Relaxed structures from a DFT study of Cr on Ga's site at the Ga core of the perfect 60° dislocation in GaAs (F-43m)

They can include metastable forms and reference structures, such as a clean host or a free molecule. Learned potentials proposed many of the starting structures, and made any amorphous part.

The defect in the dipole's cell (As288CrGa287, net moment 3 μB), relaxed in r2SCAN:
576
Lattice="18.9511 -19.7375 -0.8986 22.6495 19.7375 0.508 0 0 16.0337" pbc="T T T"
As 24.83 -0.427 -0.227
As 23.02 -3.706 0.012
Ga 18.335 -2.884 -0.002
Ga 25.325 -2.865 0.013
Ga 23.183 -6.17 0.14
As 16.099 -3.76 0.086
As 20.646 -16.859 0.208
Ga 23.026 -16.025 0.205
As 23.19 -13.558 0.235
As 25.608 -10.274 0.23
Ga 20.928 -9.452 0.222
As 20.876 -6.991 0.163
As 27.959 -6.917 0.205
Ga 16.264 -6.202 0.223
As 30.338 -3.428 0.185
Ga 16.105 -16.035 0.266
As 16.272 -13.582 0.326
Ga 25.555 -12.766 0.251
Ga 18.578 -12.741 0.264
As 18.624 -10.286 0.266
Ga 27.954 -9.438 0.27
Ga 30.3 -5.987 0.27
Ga 14.06 -9.498 0.386
As 14.007 -7.071 0.39
Ga 11.646 -3.022 0.415
As 11.14 -0.647 0.38
As 11.771 -10.314 0.511
Ga 32.875 -2.722 0.488
Ga 9.475 -6.372 0.623
As 7.163 -7.055 0.728
As 9.472 -3.99 0.745
As 40.427 -0.435 0.658
As 33.485 -0.291 0.724
Ga 35.902 0.456 0.687
As 36.432 2.88 0.828
Ga 5.17 -2.858 0.877
Cr 32.244 3.879 0.911
Ga 1.199 0.443 1.045
Ga 34.415 7.009 0.961
As 5.708 -0.441 1.073
Ga 8.133 0.329 1.068
As 8.823 2.742 1.138
As 32.105 6.264 1.122
As 29.973 3.212 1.237
Ga 29.817 10.274 1.171
Ga 11.358 3.449 1.265
As 11.316 6.002 1.25
Ga 13.651 6.923 1.327
Ga 27.563 7.079 1.257
As 13.657 9.446 1.275
As 27.522 9.498 1.267
Ga 16.001 10.272 1.349
Ga 25.33 13.591 1.343
Ga 25.454 3.746 1.426
As 18.405 6.152 1.41
As 25.315 6.19 1.364
Ga 20.711 6.983 1.408
As 20.668 9.444 1.379
Ga 22.972 10.282 1.356
As 23.027 12.739 1.382
As 16.063 12.761 1.352
Ga 18.424 13.558 1.395
As 25.502 16.042 1.42
As 14.447 -0.546 1.546
As 16.254 2.833 1.464
As 23.218 2.861 1.511
Ga 18.556 3.686 1.495
As 18.621 16.023 1.452
Ga 20.996 16.865 1.463
Ga 16.676 0.384 1.669
Ga 23.623 0.422 1.734
As 21.367 -0.44 1.751
As 28.278 -0.336 1.774
As 19.522 -3.717 2.024
Ga 21.797 -2.881 1.986
As 26.61 -3.646 2.062
Ga 14.933 -2.932 2.072
Ga 28.956 -2.757 2.118
Ga 30.26 0.948 2.083
Ga 19.534 -16.021 2.218
Ga 22.04 -12.733 2.239
As 22.095 -10.267 2.228
Ga 24.425 -9.451 2.224
As 17.421 -7.014 2.227
As 24.393 -6.973 2.161
Ga 19.7 -6.171 2.158
Ga 26.72 -6.13 2.185
As 17.195 -16.882 2.25
As 19.71 -13.563 2.26
Ga 15.181 -12.726 2.344
As 29.119 -10.317 2.293
Ga 17.483 -9.459 2.275
As 31.476 -6.883 2.305
As 15.198 -10.294 2.376
Ga 12.871 -6.268 2.412
Ga 33.853 -6.117 2.449
As 12.751 -3.855 2.398
Ga 10.637 -9.527 2.541
As 34.016 -3.631 2.494
As 10.614 -7.128 2.598
Ga 36.453 -2.859 2.562
As 36.97 -0.428 2.673
Ga 39.353 0.421 2.67
Ga 6.075 -6.209 2.756
Ga 8.462 -3.096 2.791
Ga 32.563 0.776 2.779
Ga 35.402 3.808 2.844
As 6.159 -3.778 2.855
As 35.537 6.224 2.948
As 2.271 -0.414 3.043
As 33.072 3.177 3.03
As 9.05 -0.729 3.093
Ga 4.65 0.436 3.075
As 5.207 2.863 3.105
Ga 7.655 3.619 3.137
Ga 30.989 7.117 3.114
Ga 28.74 3.928 3.222
As 7.761 6.112 3.161
Ga 10.14 6.89 3.233
As 30.962 9.519 3.159
As 12.67 2.704 3.308
As 28.705 6.332 3.259
Ga 12.487 10.321 3.258
Ga 26.392 10.31 3.286
As 26.425 12.744 3.331
Ga 13.148 0.233 3.428
As 26.588 2.917 3.445
Ga 14.989 3.635 3.424
As 14.879 6.122 3.355
As 21.882 6.16 3.418
Ga 17.206 6.966 3.4
Ga 24.16 7.009 3.371
As 17.179 9.444 3.362
As 24.112 9.458 3.353
Ga 19.508 10.264 3.382
As 19.571 12.73 3.397
Ga 21.901 13.565 3.395
Ga 24.432 16.891 3.439
As 19.769 2.858 3.524
Ga 22.042 3.705 3.499
As 22.097 16.023 3.457
As 17.901 -0.446 3.721
Ga 20.161 0.411 3.714
Ga 27.042 0.501 3.73
As 24.823 -0.432 3.783
As 23.017 -3.708 4.02
Ga 18.338 -2.88 4.007
Ga 25.322 -2.868 4.023
Ga 23.182 -6.171 4.149
As 16.102 -3.754 4.094
As 20.645 -16.859 4.212
Ga 23.027 -16.026 4.212
As 23.191 -13.558 4.242
As 25.608 -10.274 4.238
Ga 20.927 -9.453 4.23
As 20.875 -6.992 4.17
As 27.959 -6.917 4.213
Ga 16.269 -6.194 4.232
As 30.339 -3.427 4.194
Ga 16.105 -16.033 4.259
As 16.274 -13.581 4.332
Ga 25.555 -12.766 4.259
Ga 18.579 -12.741 4.272
As 18.623 -10.285 4.274
Ga 27.954 -9.438 4.278
Ga 30.301 -5.987 4.278
Ga 14.069 -9.479 4.396
As 14.013 -7.057 4.399
Ga 11.646 -3.021 4.424
As 11.139 -0.646 4.392
As 11.784 -10.284 4.525
Ga 32.879 -2.726 4.487
Ga 9.475 -6.372 4.631
As 7.161 -7.047 4.739
As 40.428 -0.436 4.665
As 33.512 -0.3 4.722
Ga 35.92 0.449 4.69
As 9.472 -3.989 4.753
As 36.432 2.876 4.818
Ga 5.171 -2.858 4.884
Ga 34.44 7.049 4.976
As 5.711 -0.441 5.08
Ga 8.138 0.329 5.075
Ga 1.199 0.442 5.052
As 8.826 2.742 5.146
Ga 32.109 4 5.095
As 32.122 6.383 5.103
As 29.88 3.131 5.204
Ga 29.81 10.284 5.185
Ga 11.36 3.45 5.274
As 11.316 6.002 5.258
Ga 13.652 6.923 5.335
Ga 27.549 7.09 5.275
As 13.657 9.446 5.283
As 27.516 9.507 5.28
Ga 25.437 3.748 5.441
As 18.405 6.152 5.418
As 25.306 6.192 5.377
Ga 20.711 6.982 5.417
As 20.669 9.444 5.387
Ga 16.002 10.272 5.356
Ga 22.973 10.282 5.365
As 23.028 12.738 5.39
As 16.064 12.762 5.357
Ga 18.424 13.558 5.403
Ga 25.331 13.591 5.352
As 25.503 16.042 5.427
As 16.254 2.834 5.472
As 23.206 2.861 5.523
Ga 18.556 3.686 5.503
As 18.622 16.022 5.459
Ga 20.997 16.864 5.471
As 14.448 -0.544 5.553
Ga 16.677 0.385 5.677
Ga 23.619 0.422 5.745
As 21.364 -0.441 5.76
As 28.272 -0.355 5.785
As 19.521 -3.717 6.033
Ga 21.796 -2.882 5.995
As 26.605 -3.655 6.071
Ga 14.934 -2.929 6.081
Ga 28.95 -2.768 6.128
Ga 30.265 0.91 6.075
As 17.193 -16.881 6.249
Ga 19.533 -16.022 6.22
Ga 22.041 -12.734 6.247
As 22.094 -10.268 6.236
Ga 24.424 -9.453 6.232
As 17.422 -7.014 6.236
As 24.39 -6.977 6.169
Ga 19.7 -6.171 6.167
Ga 26.716 -6.136 6.194
As 19.71 -13.564 6.268
As 29.119 -10.317 6.301
Ga 17.484 -9.46 6.284
As 31.476 -6.884 6.313
Ga 15.182 -12.729 6.353
As 15.2 -10.295 6.384
Ga 12.872 -6.264 6.422
As 12.751 -3.851 6.408
Ga 33.854 -6.118 6.454
As 34.015 -3.631 6.499
Ga 10.638 -9.517 6.553
As 10.614 -7.12 6.609
Ga 36.454 -2.86 6.568
As 36.975 -0.429 6.683
Ga 39.356 0.422 6.678
Ga 6.073 -6.205 6.768
Ga 8.462 -3.096 6.8
Ga 32.572 0.726 6.776
As 6.158 -3.775 6.865
Ga 35.462 3.792 6.86
As 2.273 -0.415 7.05
As 33.176 3.077 7.01
As 35.539 6.213 6.953
As 9.048 -0.729 7.103
Ga 4.652 0.434 7.082
As 5.208 2.862 7.111
Ga 7.656 3.619 7.144
Ga 30.987 7.135 7.127
Ga 28.741 3.918 7.218
As 7.761 6.112 7.169
Ga 10.14 6.89 7.242
As 30.96 9.532 7.17
As 12.67 2.705 7.317
As 28.71 6.325 7.258
Ga 12.488 10.32 7.266
Ga 26.389 10.314 7.3
As 26.423 12.748 7.342
Ga 13.149 0.234 7.436
Ga 14.991 3.636 7.434
As 14.879 6.122 7.364
As 21.879 6.161 7.429
Ga 17.207 6.965 7.408
Ga 24.156 7.01 7.383
As 17.18 9.443 7.369
As 24.11 9.459 7.364
Ga 19.509 10.263 7.391
As 19.572 12.729 7.404
Ga 21.901 13.564 7.404
Ga 24.434 16.89 7.447
As 19.764 2.857 7.535
As 26.585 2.916 7.452
Ga 22.036 3.705 7.512
As 22.099 16.022 7.465
As 17.899 -0.447 7.73
Ga 20.159 0.41 7.724
Ga 27.042 0.5 7.739
As 24.823 -0.433 7.792
As 23.017 -3.709 8.029
Ga 18.337 -2.881 8.015
Ga 25.322 -2.87 8.031
As 16.102 -3.755 8.103
As 20.649 -16.859 8.214
Ga 23.029 -16.026 8.217
As 25.607 -10.275 8.246
Ga 20.929 -9.453 8.238
As 20.875 -6.992 8.179
As 27.958 -6.92 8.222
Ga 16.269 -6.195 8.24
Ga 23.182 -6.172 8.157
As 30.337 -3.435 8.202
Ga 16.132 -16.035 8.274
As 16.279 -13.581 8.341
As 23.191 -13.559 8.251
Ga 25.555 -12.767 8.267
Ga 18.582 -12.74 8.28
As 18.625 -10.285 8.282
Ga 27.953 -9.44 8.286
Ga 30.3 -5.992 8.287
Ga 14.07 -9.48 8.403
As 14.013 -7.058 8.407
Ga 11.646 -3.018 8.434
As 11.14 -0.643 8.4
As 11.786 -10.288 8.531
Ga 32.878 -2.744 8.5
Ga 9.475 -6.368 8.642
As 40.433 -0.437 8.671
As 33.506 -0.326 8.732
Ga 35.918 0.444 8.699
As 7.161 -7.044 8.751
As 9.472 -3.986 8.763
As 36.472 2.866 8.836
Ga 5.171 -2.859 8.897
Ga 32.134 3.974 9.018
Ga 34.444 7.044 8.981
As 5.709 -0.442 9.091
Ga 8.134 0.329 9.085
Ga 1.203 0.443 9.059
As 32.13 6.362 9.094
As 8.823 2.742 9.155
As 29.898 3.121 9.189
Ga 29.809 10.288 9.197
Ga 11.358 3.449 9.282
As 11.315 6.001 9.267
Ga 13.651 6.922 9.344
Ga 27.556 7.085 9.277
As 13.657 9.445 9.291
As 27.518 9.504 9.287
Ga 25.438 3.746 9.45
As 18.405 6.152 9.429
As 25.31 6.191 9.384
Ga 20.71 6.983 9.428
As 20.668 9.445 9.397
Ga 16.002 10.27 9.362
Ga 22.972 10.283 9.376
As 23.027 12.74 9.401
As 16.064 12.758 9.362
Ga 18.424 13.556 9.41
Ga 25.33 13.593 9.363
As 25.502 16.044 9.438
As 16.255 2.834 9.483
As 23.207 2.86 9.533
Ga 18.558 3.687 9.516
As 18.623 16.02 9.465
Ga 20.998 16.864 9.478
As 14.447 -0.544 9.563
Ga 16.676 0.385 9.686
As 21.364 -0.441 9.769
As 28.274 -0.356 9.793
Ga 23.619 0.421 9.753
As 19.521 -3.717 10.041
Ga 21.796 -2.882 10.003
As 26.605 -3.656 10.079
Ga 14.934 -2.93 10.089
Ga 28.95 -2.771 10.135
Ga 30.27 0.904 10.081
Ga 19.551 -16.021 10.229
As 22.094 -10.268 10.245
Ga 24.424 -9.453 10.241
As 17.422 -7.014 10.244
As 24.39 -6.977 10.178
Ga 19.7 -6.172 10.176
Ga 26.716 -6.137 10.202
As 17.221 -16.885 10.257
As 19.713 -13.563 10.277
Ga 22.042 -12.733 10.256
As 29.118 -10.319 10.31
Ga 17.485 -9.46 10.292
As 31.476 -6.889 10.321
Ga 15.184 -12.73 10.36
As 15.201 -10.296 10.391
Ga 12.872 -6.265 10.429
As 12.751 -3.852 10.416
Ga 33.855 -6.131 10.462
As 34.02 -3.651 10.504
Ga 10.64 -9.521 10.559
As 10.615 -7.123 10.617
Ga 36.455 -2.867 10.576
As 36.981 -0.438 10.686
Ga 39.362 0.42 10.684
Ga 6.075 -6.211 10.783
Ga 8.461 -3.096 10.81
Ga 32.578 0.717 10.78
As 6.159 -3.779 10.877
Ga 35.477 3.788 10.861
As 33.19 3.07 10.951
As 35.543 6.21 10.959
As 9.05 -0.729 11.111
As 2.27 -0.412 11.062
Ga 4.649 0.436 11.093
As 5.203 2.864 11.122
Ga 30.997 7.118 11.125
Ga 7.653 3.619 11.153
Ga 28.758 3.913 11.211
As 7.76 6.111 11.178
As 30.965 9.518 11.173
As 12.668 2.704 11.326
As 28.716 6.319 11.26
Ga 10.139 6.888 11.25
Ga 12.486 10.318 11.274
Ga 26.392 10.311 11.307
Ga 13.146 0.232 11.445
Ga 14.988 3.635 11.442
As 14.878 6.122 11.373
As 21.883 6.16 11.438
Ga 17.205 6.967 11.418
Ga 24.16 7.008 11.392
As 17.178 9.445 11.379
As 24.112 9.458 11.373
Ga 19.507 10.265 11.4
As 19.57 12.731 11.414
As 26.424 12.746 11.351
Ga 21.899 13.567 11.413
As 19.772 2.858 11.547
As 26.598 2.915 11.455
Ga 22.047 3.705 11.526
As 22.095 16.025 11.475
Ga 24.431 16.893 11.457
As 17.901 -0.446 11.738
Ga 20.16 0.411 11.733
Ga 27.044 0.498 11.746
As 24.824 -0.433 11.799
As 23.017 -3.708 12.037
Ga 18.338 -2.881 12.024
Ga 25.322 -2.87 12.039
As 16.102 -3.755 12.111
As 20.645 -16.858 12.234
Ga 23.025 -16.026 12.231
Ga 20.929 -9.452 12.247
As 20.875 -6.992 12.188
As 27.958 -6.921 12.23
Ga 16.269 -6.196 12.248
Ga 23.182 -6.172 12.166
As 30.338 -3.438 12.209
Ga 16.152 -16.035 12.272
As 16.279 -13.581 12.35
As 23.19 -13.558 12.26
Ga 25.554 -12.767 12.276
Ga 18.582 -12.74 12.289
As 18.625 -10.285 12.291
As 25.607 -10.275 12.255
Ga 27.953 -9.44 12.295
Ga 30.299 -5.993 12.294
Ga 14.07 -9.482 12.411
As 14.013 -7.06 12.415
Ga 11.645 -3.021 12.442
As 11.138 -0.646 12.412
As 11.786 -10.293 12.538
Ga 32.882 -2.758 12.498
Ga 9.475 -6.373 12.649
As 33.524 -0.352 12.72
As 40.425 -0.434 12.686
Ga 35.928 0.437 12.7
As 7.165 -7.061 12.761
As 9.471 -3.99 12.772
As 36.504 2.857 12.823
Ga 5.17 -2.856 12.904
Ga 32.154 3.958 12.959
Ga 34.446 7.039 12.987
As 5.71 -0.44 13.098
Ga 8.137 0.329 13.093
Ga 1.197 0.445 13.071
As 32.136 6.345 13.097
As 8.823 2.742 13.163
As 29.913 3.125 13.189
Ga 29.82 10.265 13.208
Ga 11.358 3.449 13.291
As 11.315 6.001 13.276
Ga 27.562 7.081 13.28
As 13.656 9.445 13.3
As 27.522 9.499 13.294
As 18.405 6.152 13.436
As 25.317 6.189 13.392
Ga 13.651 6.923 13.353
Ga 20.71 6.983 13.435
As 20.668 9.445 13.405
Ga 16.001 10.272 13.375
Ga 22.972 10.283 13.383
As 23.026 12.739 13.408
As 16.062 12.761 13.377
Ga 18.422 13.558 13.421
Ga 25.329 13.592 13.37
As 25.502 16.043 13.446
As 16.254 2.833 13.49
As 23.23 2.864 13.547
Ga 18.555 3.686 13.522
Ga 25.471 3.745 13.465
As 18.619 16.023 13.48
Ga 20.994 16.866 13.489
As 14.447 -0.546 13.57
Ga 16.676 0.384 13.694
As 21.367 -0.439 13.777
As 28.28 -0.354 13.798
Ga 23.623 0.422 13.762
Ga 21.797 -2.881 14.012
As 19.522 -3.717 14.05
As 26.607 -3.655 14.087
Ga 14.933 -2.932 14.097
Ga 28.952 -2.767 14.141
Ga 30.285 0.902 14.061
Ga 19.534 -16.022 14.248
Ga 24.424 -9.453 14.249
As 24.39 -6.976 14.186
Ga 19.699 -6.172 14.184
Ga 26.717 -6.135 14.21
As 17.195 -16.88 14.283
As 19.71 -13.563 14.287
Ga 22.04 -12.734 14.265
As 22.094 -10.268 14.254
As 29.118 -10.318 14.319
Ga 17.483 -9.461 14.301
As 17.421 -7.015 14.253
As 31.476 -6.885 14.331
Ga 15.176 -12.733 14.369
As 15.198 -10.299 14.399
Ga 12.871 -6.27 14.438
As 12.751 -3.857 14.424
Ga 33.853 -6.119 14.478
As 34.012 -3.633 14.525
Ga 10.64 -9.526 14.565
As 10.614 -7.128 14.625
Ga 36.449 -2.859 14.59
As 36.965 -0.427 14.708
Ga 39.349 0.425 14.699
Ga 32.597 0.707 14.747
Ga 6.074 -6.21 14.784
Ga 8.46 -3.098 14.818
Ga 35.493 3.775 14.831
As 6.158 -3.779 14.882
As 33.217 3.047 14.875
As 35.537 6.198 14.966
As 9.046 -0.731 15.121
As 2.271 -0.413 15.069
Ga 4.65 0.437 15.1
As 5.206 2.864 15.131
Ga 7.654 3.619 15.162
Ga 28.818 3.92 15.241
As 7.76 6.112 15.187
Ga 31.018 7.076 15.151
As 30.975 9.488 15.189
As 12.669 2.704 15.334
As 28.72 6.323 15.267
Ga 10.139 6.89 15.259
Ga 12.487 10.32 15.283
Ga 26.392 10.308 15.313
As 14.878 6.122 15.381
As 21.883 6.16 15.444
Ga 17.205 6.966 15.426
Ga 24.161 7.008 15.397
As 17.178 9.444 15.388
As 24.112 9.457 15.379
Ga 19.507 10.265 15.408
As 19.57 12.73 15.423
As 26.424 12.744 15.357
Ga 21.899 13.566 15.421
Ga 13.15 0.233 15.453
As 26.644 2.923 15.478
Ga 14.989 3.635 15.45
Ga 22.043 3.704 15.527
As 22.096 16.024 15.483
Ga 24.432 16.892 15.465
As 19.769 2.857 15.55
As 17.9 -0.449 15.746
Ga 20.159 0.409 15.74
Ga 27.052 0.503 15.752
